Calculated properties

ScYS3 [R3c] / TASK / mean electron effective mass 1.19 electron masses
Cs2PbBr4 [C2/m] / PET-OMat-S (machine-learned potential) / bulk modulus 10 GPa
Tl3AsSe3 (thallium arsenic selenide) [R3m] / LDA (remark: doubtful: it includes the strain energy of another functional's geometry) / formation energy -0.22 eV per atom
AuCu2SbS4 [I-42m], -2% strain applied along the [001] axis / r2SCAN+SOC / density of states within about 0.2 eV of the Fermi level 0.085 states/eV per atom
MgCu2GeSeTe3 [Cm] / PBEsol / lowest optical phonon at the zone centre (negative if imaginary) 43.46 cm⁻¹
RbMgBiBr6 [P312], in the CsMgBiBr6 lattice / HSE06 (remark: without LO-TO splitting) / highest zone-center phonon frequency 227 cm⁻¹
Ta2RuAlN2 [P4/nmm] / r²SCAN / formation energy -0.71 eV per atom
Mo3WO12 [Cm], biaxial ε∥ = -2.4%, (001) plane / HISS / calculated smallest direct gap 2.428 eV
AlGeTe3 [P-31m] / LDA / hole mass (harmonic mean over directions) 0.274 m_e
wurtzite-stannite MgCu2SiS4, -3.6% biaxial strain in (010), no Poisson relaxation / PBEsol / energy relative to the unstrained cell 30.62 meV/atom / mean in-plane stress, positive in tension -7.923 GPa
Y2C (diyttrium carbide) [P63/mmc] / WC (remark: doubtful: it includes the strain energy of another functional's geometry) / formation energy -0.31 eV per atom
CaRu3SnGe [P-6m2] / LDA / net magnetic moment 0.00 μB per atom
BaSeSO6 [R3], biaxial ε∥ = -0.8%, (0001) plane / rVV10 / lowest optical phonon at the zone centre (negative if imaginary) 68.27 cm⁻¹
V5RuGe2 [P-4m2] / HSEsol / volume 12.7 Å³ per atom
TaW2Ti [C2/m] / PBEsol (remark: without LO-TO splitting) / highest zone-center phonon frequency 257 cm⁻¹
CaPt3ZnAl [P2/m] / HSE06 / bulk modulus 131 GPa
Zn2Cd3S2Te3 [Imm2] / HSE06 / calculated band gap 1.40 eV
CaP2 [P21/m] / PBEsol (remark: without LO-TO splitting) / highest zone-center phonon frequency 418 cm⁻¹
CaZn2Ga3 [P6/mmm] / r²SCAN / density 5.646 g/cm³ / mean distance to the nearest neighbour 2.719 Å / lattice constant a 5.600 Å / lattice constant c 4.115 Å / mean distance from the Zn site to its 6 nearest neighbours 2.617 Å
CdCN2 (cadmium cyanamide) [R-3m] / RPA@r2SCAN / formation energy 0.11 eV per atom
HfTaCu [P4/mmm] / r2SCAN+rVV10 / formation energy 0.04 eV per atom
CoNiAgIr [Pmm2], -1% uniaxial strain along [010] / SevenNet-l3i5 (machine-learned potential) / volume 13.7 Å³ per atom
Cu2ZnCdV2O8 [C2/m] / r2SCAN+D3(BJ) (remark: doubtful) / mean electronic relative permittivity 6.157 / long-wavelength refractive index (mean over directions) 2.481
Ta3Nb4 [I4/mmm], biaxial ε∥ = -1.6%, (001) plane / WC / density of states within about 0.2 eV of the Fermi level 1.481 states/eV per atom